Crystal  Case  Functional  Remark  Average Bader charge of C atoms in the interlayer [e]  Minimum C-Mo distance [Å]
the bcc Mo(001) / 6.7 C atoms per nm² / bcc Mo(001) junction  listed from the bottom up, close-packed rows parallel  r2SCAN  an idealized interface; a lower electronic state may exist  -1.57  2.01